Relaxed structures from a DFT study of the aqueous cleavage of the Si-Ge bond of SiH2(GeH3)-GeH3 (a cluster model of SiGe) by HF2⁻; 1 further explicit water

They can include metastable forms and fragments. Learned potentials proposed many of the starting structures.

The reactants' complex (2 F, 2 Ge, 11 H, 1 O and 1 Si atoms, charge -1, singlet), relaxed in B3LYP-D4 in a continuum of water:
17
pbc="F F F"
Ge -1.835 -0.595 1.023
Si -0.568 1.417 1.269
Ge 1.704 1.167 0.572
F -0.867 0.933 -2.741
F 0.294 -1.055 -2.733
O 1.031 -2.52 -0.675
H -1.167 -1.745 1.802
H -3.259 -0.4 1.589
H -1.96 -1.012 -0.454
H -1.211 2.516 0.499
H -0.584 1.808 2.706
H 2.556 2.369 1.036
H 1.816 1.061 -0.96
H 2.313 -0.111 1.188
H -0.329 0.014 -2.728
H 0.753 -1.929 -1.421
H 1.313 -1.918 0.028

The products' complex (2 F, 2 Ge, 11 H, 1 O and 1 Si atoms, charge -1, singlet), relaxed in B3LYP-D4 in a continuum of water:
17
pbc="F F F"
Ge -1.45 -0.624 1.197
Si -1.428 -0.767 -1.199
Ge 1.386 2.255 0.376
F -0.328 -2.218 -1.015
F -2.487 0.624 -1.39
O 2.24 -1.836 -0.291
H -0.023 -0.535 1.795
H -2.077 -1.894 1.834
H -2.238 0.577 1.781
H -2.404 -1.65 -1.893
H -0.358 -0.105 -1.991
H 1.951 1.183 -0.571
H 1.764 1.912 1.827
H 1.985 3.624 0.002
H 2.309 -0.88 -0.146
H 1.302 -1.973 -0.552
H -0.143 2.306 0.238

An intermediate (2 F, 2 Ge, 11 H, 1 O and 1 Si atoms, charge -1, singlet), relaxed in B3LYP-D4 in a continuum of water:
17
pbc="F F F"
Ge -1.552 -0.167 -0.296
Si 0.492 -0.629 0.863
Ge -0.205 0.808 2.837
F 1.086 -1.707 -0.535
F 1.064 1.768 -2.673
O 1.278 -0.661 -2.912
H -1.722 -0.846 -1.68
H -2.768 -0.598 0.562
H -1.716 1.356 -0.525
H 1.684 0.236 0.642
H 0.597 -1.819 1.751
H 0.851 0.863 3.999
H -0.461 2.334 2.575
H -1.505 0.398 3.614
H 1.135 0.774 -2.767
H 0.543 -1.016 -3.437
H 1.198 -1.093 -2.018
